DFT results

Mn2NiO8 (space group P-3); r2SCAN meta-GGA; me* 1.70 m0
NpB2C (space group R-3m); GGA-PBEsol; a 6.502 angstrom; c-axis length 10.48 angstrom [experimental value: a = 6.532, c = 10.769 Å (ThB2C type)]
Mg2RuPt9 (space group P4/mmm), substitutional Au on the Pt site (AuPt) (site 3 of 4), 1 of 18 replaced; OFR2 (remark: doubtful: it includes the strain energy of another functional's geometry); substitutional energy 0.36 eV
4Hb-TaSe2 (space group P63/mmc), Ge substituting for Se (site 1 of 2), 1 in 24; r2SCAN meta-GGA; density of states within about 0.4 eV of the Fermi energy 0.514 states/eV per atom
Sb2STe2 (space group P2/m), freestanding sheet, 1 ML; HSE06+D3; calculated Eg 0.79 eV
Pt5SSe8Te (space group P3m1), neutral missing Pt atom (VPt) (site 5 of 5), relative to the pure elements, supercell of 45 atoms; r²SCAN+D3(BJ); formation energy 2.64 eV
K2TiF5(1 0 0) surface (space group Immm), thickness t = 6.0 Å; r2SCAN meta-GGA; highest spin moment of any atom 0.815 μ_B
GaPSe4 (space group P-1), substitutional S on the Se site (SSe) (site 2 of 4), 1 of 24 replaced; SCAN+rVV10; calculated widest band gap in the vicinity of the Fermi level 1.242 eV; calculated HOMO-LUMO energy gap ΔEHL 1.242 eV
Y2Se3 (yttrium(III) selenide) (space group C2/c), (0 1 0) face, thickness t = 18.0 Å; mBEEF (remark: doubtful: it includes the strain energy of another functional's geometry); surface energy σ 0.41 J m-2
Sc2HfIn(1 1 0) surface (space group P4/mmm), thickness t = 9.2 Å; HSE06 hybrid DFT; density of states within about 0.2 eV of the Fermi energy 0.701 states/eV per atom
Sn3PtS6Se2 (space group P3m1); DD-RSH-CAM; calculated widest band gap in the vicinity of the Fermi level 1.139 eV; calculated HOMO-LUMO energy gap ΔEHL 1.139 eV
NaLiMgCoF6 (space group R3); rVV10+U; highest spin moment of any atom 2.839 μ_B